{"formula": "V_O defect in the interface region of a-HfO2 on a-In3GaZn2O8", "case": "a-HfO2 side, 4.3 Å from interface 2, site with 3 Hf nearest neighbors", "xc": "hybrid DFT (HSE06)", "remark": "one site in one model", "total spin magnetisation in charge state 0 [Bohr magnetons]": 0.00, "shortest Hf–Hf internuclear distance across the vacancy with defect charge q = 0 [angstrom]": 3.35}
{"formula": "amorphous In-Zn oxide (In:Zn = 1:1)", "case": "O atom (neighbours Zn at 2.01 Å (which has 4 O), In at 2.07 Å (4 O), In at 2.20 Å (6 O); 2.69 Å from the defect) at an O vacancy (charge +2; the missing O was bonded to 2 In and 2 Zn; nearest metals Zn at 2.1 Å, In at 2.3 Å, In at 2.5 Å, Zn at 3.0 Å and Zn at 3.1 Å)", "xc": "HSE06 on r2SCAN geometries", "remark": "such values missed their lab check; a learned potential made the glass", "¹⁷O quadrupolar coupling constant C_Q [MHz]": -2.82, "quadrupolar asymmetry parameter η_Q": 0.04}